Simulation summary

* WTi$_2$Ge$_2$Si$_4$ in C2/m, using the WMo$_2$Ge$_2$Si$_4$ cell parameters: r²SCAN avg. NN distance r$_{NN}$ 2.605 Å, mean distance between the titanium site and the 10 closest atoms 2.658 Å
* Mn4HgGaC2 in P-6m2, no spin: PBEsol computed E$_{gap}$ 0.0 eV
* Co$_5$Al$_4$ in I4/mmm: PET-OMat-S (machine-learned potential) E$_{form}$ -0.3 eV per atom
* ordered In$_{0.1}$Ga$_{0.1}$Al$_{0.8}$As$_{0.4}$P$_{0.6}$ in Pm, under biaxial strain of -0.75% in the (001) plane: PBEsol (remark: doubtful) CBM effective mass 0.34 m_e